Calculated properties

binary-encounter-Bethe (BEB) theory on G0W0 levels//ωB97X-D3(BJ) run on gaseous GaMe2(OAc), name: (acetato)dimethylgallium (remark: not checked against measurements) finished: electron-impact TICS at 100 eV = 16.9 Å², electron-impact TICS at 200 eV = 14.0 Å², electron-impact TICS at 500 eV = 8.66 Å², electron-impact TICS at 1000 eV = 5.40 Å²
PBEsol ΔSCF on r²SCAN+rVV10 geometries run on α-cristobalite SiO2(101) with 4.9 single silanols per nm², O atom (in BrHOSb; bonded to H and Sb; accepting an H bond from O, donating an H bond to O) of the adsorbed product of the step O-SbBr2* + H2O → O-SbBr(OH)* + HBr (earlier: SbBr3 binds at O-H and loses Br as HBr), coverage 0.61 per nm² (remark: its lab check passed, but had no case like this; the product may have lower forms; less sure, as electrons probably drifted into a level that the hole pulls down) finished: O 1s binding energy (referenced to the vacuum level of the adsorbate-free surface, calibrated to one measured line) = 537.85 eV, O 1s core-level shift with respect to the substrate line = -0.09 eV
HSE06 + transition-state theory with a kT/h prefactor run on vacant O site near the interface of the HfO2/SiO2 stack on the (110) face of Si, 0.4 Å into the amorphous SiO2 from interface 3, the second interface of SiO2 with HfO2, total charge 0, reaction: Si-Si + H2 → Si-H + H-Si (remark: one path at one site in one model; not checked against measurements) finished: log10 kr (s⁻¹, ZPE-corrected, T = 125 °C) = -17.3, log10 kr (s⁻¹, ZPE-corrected, T = 400 °C) = -4.7
DFT (r2SCAN) run on InGaZnO4 with an amorphous structure, O atom (bonded to 1 In, 1 Ga and 2 Zn; 3.34 Å from the defect) at interstitial H (charge +1; as a hydroxyl; nearest metals In at 2.5 Å, Zn at 2.5 Å, Zn at 2.5 Å, Ga at 2.8 Å and Zn at 3.1 Å) (remark: not checked against measurements; a learned potential made the glass; without the cell's charged background, about 0.2 eV higher per unit of positive charge; with the core hole its sign may differ) finished: initial-state ΔBE(O 1s) vs. the O mean in the defect-free film = 0.71 eV, O 1s BE shift (initial state only, same atom, defective minus pristine) = 0.13 eV
r²SCAN+rVV10 run on wurtzite AlN with C on 4.17% of the anion sites and O on 4.17% of the anion sites, stress-free, Al48C2N44O2 cell, uniform polarization reversal through the layered hexagonal structure finished: mean anion displacement relative to the cations = 1.174 angstrom, average dynamical charge per anion along the switching path = -2.97 e
HISS run on diamond cubic Si (space group Fd-3m), B_Si–Si_i center, overall spin moment 0 μB when the defect charge is +1, 1 μB when it is 0 (remark: one charge is never the lowest (negative U); such values missed their lab check) finished: structural relaxation energy of the q = +1 state from the atomic positions of the q = 0 state = 0.74 eV, Huang–Rhys factor in charge state +1, starting from the geometry of charge state 0 = 26, effective vibrational energy ħΩ of the charge +1 state along the +1/0 configuration coordinate = 28 meV, effective vibrational energy ħΩ of the charge 0 state along the +1/0 configuration coordinate = 23 meV, photoluminescence linewidth at 0 K for recombination of a valence-band hole with the defect in charge state 0 = 0.17 eV
hybrid DFT (HSE06) run on Pca2₁ HfO2 with Si on 3.12% and Ce on 3.12% of the cation sites, fully relaxed (zero stress), one Hf30SiCeO64 SQS realization, single ferroelectric domain, Voigt axes 1 ∥ long lattice vector and 3 ∥ P counted from fluorite (remark: not checked against measurements) finished: C11 = 292 GPa, C22 = 370 GPa, C33 = 395 GPa, C23 = 121 GPa, C13 = 79 GPa, C12 = 96 GPa
DFT (r2SCAN) run on interstitial Ta in a-SiN:H with 20 at.% H, for q = +4, averaged over cells with only the lowest-energy site of each counted (remark: this method missed its lab check; the glass is a bond-switching model; the guest binds to a flaw of the glass in some cells) finished: nearest-neighbor distance of Ta = 1.91 angstrom
DD-PBE0 on HSE06 geometries run on cubic Y2O3, N_O–Si_Y center, charge -1, spin 1/2, on the Y site with 6 O at a mean 2.28 Å, about C1 symmetry, nucleus: O with 4 Y at 2.21 to 2.30 Å, 4.17 Å from the atom with the most spin (remark: this charge is never the stable one; the sign means little, as η is near 1) finished: ¹⁷O NQCC = 0.80 MHz
optB88-vdW on rev-vdW-DF2 geometries run on bare Ru(0001) surface, ordered monolayer of C6H6O (R-OH → RO* + ½ H2, R = phenyl), molecules packed at 4.54 per nm², 2 to a cell (remark: not checked against measurements; noisy by about 0.05 eV) finished: substrate workfunction (WF) before SAM deposition = 5.32 eV
B3LYP-D4/C-PCM run on first intermediate in the aqueous hydrolysis of the Si-N bond of SiF3-NHSi(NH2)3 (a cluster model of silicon nitride), 3 further explicit waters, in pure water, associative path; at this point: adduct finished: Si(central)–N(leaving) bond length = 1.719 angstrom, interatomic distance between Si and O in the new bond = 1.830 angstrom, ∠(new bond, bond to LG) = 91 degrees
r²SCAN+rVV10 run on wurtzite GaN with Mg on 16.7% of the cation sites and Zr on 16.7% of the cation sites, (0001) film at +2% biaxial strain, one quasi-random Ga32Mg8Zr8N48 cell, lowest unconstrained path found for polarization reversal in 48 formula units finished: transition-state cell volume normalized per cation site = 24.99 Å³, c/a at the transition state = 1.532, theoretical Eg (at the transition state) = 1.96 eV